compound; symmetry; case; method; calculated band gap [eV]
LaPd4Zn; Cmmm, orthorhombic; -4.5% biaxial strain in the (100) plane, other dimensions held; TM; 0.0